Simulation summary

We ran PET-OMAD-S (machine-learned potential) on a (11-20)-oriented surface of TiScCN [R3m, rhombohedral] (d_slab = 6.2 Å) and found that its surface energy is 2.77 J/m².
We ran PBE on a (11-20)-oriented surface of ordered NiSe0.5S0.5 [P-6m2, hexagonal] (d_slab = 5.4 Å) and found that its surface energy is 0.44 J/m².
When a (11-20)-oriented surface of LaYO3 (lanthanum yttrium oxide) [P-3m1, trigonal] (d_slab = 5.6 Å) is calculated with LDA (remark: doubtful: the cell's symmetry or starting geometry may have kept it from a lower structure), the surface energy is 1.44 J/m².
When a (0001)-oriented surface of α-rhodium(III) oxide (d_slab = 4.7 Å) is calculated with PBE, the surface energy is 1.15 J/m².